Calculated properties

## HgMg₂PbSe₄ (space group #156), (1,1) superlattice
PET-OMAD-S (machine-learned potential) results
ω_max(Γ) of the simulation cell: 283.4 cm^-1

## Tc (space group Fm-3m)
PBEsol results
density of states within about 0.4 eV of the Fermi energy: 1.106 states/eV per atom

## CoFePSSb₂ (space group #6), (1,1) superlattice
RPBE results
computed energy gap: 0.0 eV

## CdMgS₃TeZn₂ (space group #25), (3,3) superlattice
PBE results
mean bond length at the Mg site for 4-fold coordination: 2.519 Å

## Co₂GeNiPdSi₃ (space group #6), (2,2) superlattice
PBE results
calculated density: 6.999 g/cm3
mean distance to the closest neighbouring atom: 2.320 Å
a: 5.352 Å
unit-cell edge length b: 3.259 Å
c-axis lattice parameter: 11.97 Å
conventional unit-cell parameter β: 90.03 deg

## Cl₂Mg, atomically thin sheet, parallel-stacked bilayer with Cl directly above non-interfacial Cl
PBE+D3(BJ) results
CBM depth below vacuum: 2.3 eV

## LiS₂Sb (space group #123)
vdW-DF-C09 results
ΔEf: -0.8 eV/atom

## N₂NbTa (space group #25)
PBE results
remark: doubtful: it includes the strain energy of another functional's geometry
ΔEf: -1.2 eV/atom

## Br₂Co, atomically thin sheet, parallel-stacked bilayer, Br on top of Co
vdW-DF2 results
CBM depth below vacuum: 5.8 eV

## Ge₄Si₂SnTi (space group #17), (2,2) superlattice
r²SCAN results
remark: doubtful: it includes the strain energy of another functional's geometry
ΔEf: 0.2 eV/atom

## CoGePtSi (space group #99)
PBEsol results
average volume per atom: 13 Å³/atom

## Te₂W, atomically thin sheet, two monolayers in the same orientation, tellurium above tellurium
PBEsol results
computed minimum direct band gap: 1.095 eV

## BiS₃Sb, atomically thin sheet
revPBE+D3(BJ) results
remark: doubtful: it includes the strain energy of another functional's geometry
ΔEf: -0.4 eV/atom

## Pb2Sn2S2TeSe (space group Pm), 1 + 1 superlattice
PBE results
ΔEf: -0.4 eV/atom

## 2H-Se₂W (space group #194)
r2SCAN+D3(BJ) results
average electron effective mass: 0.49 m_0

## SSeZr, atomically thin sheet, bilayer, 180° twist, S on top of S
PBE+D3(BJ) results
interlayer binding energy of the bilayer: 0.372 J/m2